Calculations on CuSe2Br (space group P21/c) with derived from a calculation of effective masses (r²SCAN on HSE06+D3's structure, without spin-orbit coupling) yield a mean hole mass within the layers in r2SCAN of 1.25 mₑ.

Calculations on MoTeS (space group P63mc) with derived from a calculation of effective masses (r²SCAN on HSE06+D3's structure, without spin-orbit coupling) yield a mean hole mass within the layers in r2SCAN of 0.65 mₑ.

Calculations on Si3H2S (space group C2/m) with derived from a calculation of effective masses (r²SCAN on HSE06+D3's structure, without spin-orbit coupling) yield a mean hole mass within the layers in r2SCAN of 0.25 mₑ.

Calculations on HfSnTe4 (space group Cmc21) with derived from a calculation of effective masses (r²SCAN on HSE06+D3's structure, without spin-orbit coupling) yield a mean hole mass within the layers in r2SCAN of 0.36 mₑ.

With derived from a calculation of effective masses (r²SCAN on HSE06+D3's structure, without spin-orbit coupling), we obtain for InSb2S4Cl (space group C2/m) a mean hole mass within the layers in r2SCAN of 0.78 mₑ.

Calculations on PbSnI4 (space group C2/m) with derived from a calculation of effective masses (r²SCAN on HSE06+D3's structure, without spin-orbit coupling) yield a mean hole mass within the layers in r2SCAN of 1.03 mₑ.

Calculations on LuSI (space group Pmmn) with derived from a calculation of effective masses (r²SCAN on HSE06+D3's structure, without spin-orbit coupling) yield a mean hole mass within the layers in r2SCAN of 0.85 mₑ.

With derived from a calculation of effective masses (r²SCAN on HSE06+D3's structure, without spin-orbit coupling), we obtain for HfSeS (space group R3m) a mean hole mass within the layers in r2SCAN of 0.33 mₑ.

Calculations on 12R-PbI2 with derived from a calculation of effective masses (r²SCAN on HSE06+D3's structure, without spin-orbit coupling) yield a mean hole mass within the layers in r2SCAN of 0.79 mₑ.

Calculations on Zn3Se2Br2 (space group Pmc21) with derived from a calculation of effective masses (r²SCAN on HSE06+D3's structure, without spin-orbit coupling) yield a mean hole mass within the layers in r2SCAN of 0.46 mₑ.

Calculations on HfGeTe4 (space group Cmc21) with derived from a calculation of effective masses (r²SCAN on HSE06+D3's structure, without spin-orbit coupling) yield a mean hole mass within the layers in r2SCAN of 0.46 mₑ.

With derived from a calculation of effective masses (r²SCAN on HSE06+D3's structure, without spin-orbit coupling), we obtain for ordered BiSI0.5Br0.5 (space group P2/c) a mean hole mass within the layers in r2SCAN of 0.71 mₑ.

With derived from a calculation of effective masses (r²SCAN on HSE06+D3's structure, without spin-orbit coupling), we obtain for Tl2O (space group R-3m) a mean hole mass within the layers in r2SCAN of 0.92 mₑ.

Calculations on NbSe2Br2 (space group C2/m) with derived from a calculation of effective masses (r²SCAN on HSE06+D3's structure, without spin-orbit coupling) yield a mean hole mass within the layers in r2SCAN of 2.58 mₑ.